Computed values

Co2HfSi2 (space group I4/mmm) / GGA-PBE (remark: doubtful: it includes the strain energy of another functional's geometry) / E<sub>form</sub>: -0.7 eV atom⁻¹
Ga2AlPAs2 (space group Imm2), (010) surface, 5.9 Å film / GGA-PBEsol / γ<sub>surf</sub>: 0.7 J/m^2
ZnSe (space group I-4m2), neutral Zn interstitial, under +1.2% of biaxial strain in the (001) plane, 32-atom cell, Se-rich / MACE-MPA-0 (machine-learned potential) / defect formation enthalpy ΔH<sub>f</sub>: 3.8 eV
Ti<sub>3</sub>Co<sub>3</sub>GeSi<sub>2</sub> (space group P-62m), As<sub>Si</sub> center, 25% As substitution / r²SCAN / electronic DOS in a window of about ±0.4 eV centered on the Fermi energy: 0.663 states/eV per atom
In3Ga3PAs5 (space group Pmm2) / r²SCAN / computed maximum bandgap in the neighbourhood of the Fermi energy: 0.443 eV / computed electronic gap between occupied and empty levels: 0.443 eV
Zr<sub>6</sub>NiTe<sub>2</sub> (space group P-62m) / GGA-PBE / electronic DOS in a window of about ±0.4 eV centered on the Fermi energy: 0.747 states/eV per atom
AgCuI<sub>2</sub> (space group P2<sub>1</sub>/m), two-dimensional crystal, 1-layer-thick film / PET-OMat-S+D3(BJ) (machine-learned potential) / E<sub>form</sub>: -0.2 eV atom⁻¹
ordered In<sub>0.5</sub>Ga<sub>0.5</sub>Sb (space group P3m1) / GGA-PBE / modulus of rigidity (Hill average): 21.80 GPa / Young's modulus (Voigt–Reuss–Hill average): 55.23 GPa / elastic stiffness coefficient c<sub>11</sub>: 69.70 GPa / elastic stiffness coefficient c<sub>12</sub>: 27.09 GPa / elastic stiffness coefficient c<sub>13</sub>: 18.97 GPa / elastic stiffness coefficient c<sub>33</sub>: 86.15 GPa